First-principles data

amorphous InGaZnO₄ generated with a cooling rate of 270 K/ps, O atom (bonded to 1 Ga and 2 Zn; to 1 Ga and 3 Zn without the defect; 2.93 Å from the defect) at an O vacancy (charge +2; the missing O was bonded to 1 In and 2 Zn; nearest metals Zn at 2.6 Å, Zn at 2.7 Å, In at 3.1 Å, Zn at 3.5 Å and Ga at 3.6 Å) by r2SCAN (remark: not checked against measurements; a learned potential made the glass; includes a lasting rearrangement of the glass; without the cell's charged background, about 0.2 eV higher per unit of positive charge; with the core hole its sign may differ) → O 1s binding energy shift in the initial-state approximation, relative to the O mean in the pristine film 0.40 eV, O 1s binding energy shift in the initial-state approximation, relative to the same atom without the defect 0.08 eV